{"compound": "molybdenum ruthenium germanide (MoRuGe)", "system": "(11-20)-cut slab, about 8 Å thick (on the ordered crystal's own axes), with Co for the outermost Ru", "method": "r2SCAN", "work function [eV]": 4.69}
{"compound": "La2AuCu", "system": "(110) film, about 8 Å thick (on the ordered crystal's own axes), with Pt for the outermost Au", "method": "HSE06", "remark": "doubtful: this k-mesh is coarse for a metal", "work function [eV]": 2.95}
{"compound": "titanium indium nitride (Ti₆In₂N)", "space_group": "Fm-3m", "system": "(111) surface, 9.5 Å film", "method": "r2SCAN", "work function [eV]": 4.57}
{"compound": "intermetallic Rh₃Cu₇", "space_group": "C2/m", "system": "(110) surface, 14.1 Å film", "method": "HSE06", "work function [eV]": 4.62}
{"compound": "intermetallic SrCaGa₂", "system": "(010)-cut slab, about 8 Å thick (on the ordered crystal's own axes), with Ba for the outermost Ca", "method": "r2SCAN", "work function [eV]": 2.36}
{"compound": "tantalum tungsten carbide (Ta₆WC₇)", "space_group": "C2/m", "system": "(100) surface, 9.8 Å film", "method": "WC", "work function [eV]": 3.64}
{"compound": "intermetallic Sc₂PdAu", "space_group": "P4/mmm", "system": "(110) surface, 4.7 Å film", "method": "HISS", "work function [eV]": 3.53}
{"compound": "Nb3Ni2", "space_group": "I4/mmm", "system": "(110) surface, 9.0 Å film", "method": "rev-vdW-DF2", "work function [eV]": 4.58}
{"compound": "Nb₂CN", "space_group": "P6₃/mmc", "system": "(11-20) surface, 4.7 Å film", "method": "r²SCAN+SOC", "work function [eV]": 3.81}
{"compound": "SrAgCrTe3", "space_group": "P21/m", "system": "(010) surface, 4.2 Å film", "method": "r²SCAN+rVV10", "work function [eV]": 4.80}
{"compound": "scandium vanadium boride (ScV₂B₆)", "space_group": "P6/mmm", "system": "(10-10) surface, 9.1 Å film", "method": "HSE06", "work function [eV]": 5.48}
{"compound": "palladium nickel telluride (Pd₂NiTe₄)", "space_group": "C2/m", "system": "(110) surface, 7.6 Å film", "method": "HSE06", "work function [eV]": 4.85}